DFT results

crystal	symmetry	case	functional	remark	result
trigonal Zr6CN	P-31c, No. 163	neutral N vacancy defect (Vac_N), pure-element reservoirs, 32-atom supercell	PET-OMat-S (machine-learned potential)	-	formation energy 4.16 eV
rhombohedral BaRhCu2	R3m, No. 160	neutral Rh-on-Cu antisite defect (Rh_Cu) (site 2 of 2), pure-element reservoirs, 32-atom supercell	hybrid DFT (HSE06)	doubtful: it includes the strain energy of another functional's geometry	formation energy -0.19 eV
Ru2Co5	R-3m	(0001) surface, 14.2 Å film	r2SCAN+rVV10	-	work function 5.44 eV
GdPdSb	-	(10-10)-oriented film, ≈8 Å thick, Pd → Pt substitution at the outermost Pd sites	DFT (PBEsol)	-	density of states within about 0.2 eV of the Fermi level 1.151 states/eV per atom; spin polarisation near the Fermi level -54.45 %; largest spin moment on one atom 6.996 μB
tetragonal Ti2MoBi	P4/mmm, No. 123	neutral Bi vacancy defect (Vac_Bi), 32-atom supercell	optB86b-vdW	-	density of states within about 0.4 eV of the Fermi level 0.756 states/eV per atom
BaScCuTe2Se	Cmc21	-	hybrid DFT (HSE06)	doubtful: it includes the strain energy of another functional's geometry	energy of mixing from BaScCuTe3 and BaScCuSe3 in the Cmcm structure 19.20 meV/atom
cubic VCo3	Pm-3m, No. 221	Al substitutional on vanadium (Al_V), site fraction 1/8	MACE-MPA-0 (machine-learned potential)	-	substitution energy -0.35 eV
orthorhombic ordered Cu2ZnSi0.5Ge0.5S2Te2	Amm2, No. 38	-	DFT (PBEsol)	-	formation energy -0.28 eV per atom
Ba2AuSb	Fm-3m	(110) surface, 5.7 Å film	HISS	-	theoretical band gap 0.78 eV
(101) tetragonal Mg2Y3 surface	P4/mmm, No. 123	10.9 Å thick layer	DFT (r2SCAN)	-	density of states within about 0.2 eV of the Fermi level 1.286 states/eV per atom
monoclinic ZrNbSe2Te2	P2/m, No. 10	-	optB88-vdW	-	density of states within about 0.4 eV of the Fermi level 0.563 states/eV per atom
Ti10BC5Si4	P2/m	-	DFT (r2SCAN)	-	density 4.385 g/cm³; mean distance to the nearest neighbour 2.231 Å; lattice constant a 5.335 Å; lattice constant b 3.076 Å; lattice constant c 15.38 Å; β of the conventional cell 96.61 °
(110) orthorhombic Au4CuGa2 surface	Pbam, No. 55	10.9 Å thick layer	HSEsol	-	density of states within about 0.2 eV of the Fermi level 0.258 states/eV per atom
monoclinic BeZnSi2As4	C2, No. 5	-	hybrid DFT (HSE06)	-	theoretical band gap 1.71 eV
Fe2O3	-	(100) film, about 10 Å thick, with Co for the outermost Fe	hybrid DFT (HSE06)	doubtful	theoretical band gap 1.04 eV
(100) orthorhombic BaCaCdSb2 surface	Cmc21, No. 36	7.1 Å thick layer	DFT (PBEsol)	-	theoretical smallest direct gap 0.278 eV
Nb3S4	P63/m	La substituting for Nb, 16.7% La	DFT (r2SCAN)	-	lattice constant c 3.455 Å; change in volume per atom 13.41 %
YNi2Zn4	-	(100)-oriented film, thickness: approx. 10 Å, indexing: ordered cell, substitution: Ag for outermost Zn	DFT (LDA)	-	density of states within about 0.2 eV of the Fermi level 0.743 states/eV per atom
cubic DyNi4Cd	F-43m, No. 216	Y substitutional on Dy (Y_Dy), site fraction 1/4	DFT (PBEsol)	not the ground state	lattice constant a 6.910 Å; mean distance from the doped site to its 16 nearest neighbours 2.905 Å; change in volume per atom 0.163 %
CoAg2Al2	R3m	(11-20) surface, 4.2 Å film	DFT (r2SCAN)	-	mean distance to the nearest neighbour 2.568 Å; distance between the film's outermost nuclei 2.981 Å; shortest distance between two atoms 2.200 Å
Cu2SnS3	Imm2	(010) surface, 11.4 Å film	DFT (PBEsol)	-	surface energy 0.37 J/m²
KIrF6	R-3m	(11-20) surface, 15.2 Å film	DFT (PBEsol)	-	net magnetic moment 0.25 μB per atom
Ca6NiAs2	P-62m	(10-10) surface, 6.8 Å film	hybrid DFT (HSE06)	-	theoretical band gap 0.00 eV
RbScS2	-	(11-20)-oriented film, ≈10 Å thick, Rb → K substitution at the outermost Rb sites	DFT (PBEsol)	-	electron affinity 2.83 eV